DFT results

Task: estimate the RPBE result for CF adsorbate on the clean (111) surface of copper (intact molecule, surface coverage 1.14 nm^-2).
Answer: shortest adsorbate–surface C–Cu distance 1.94 Å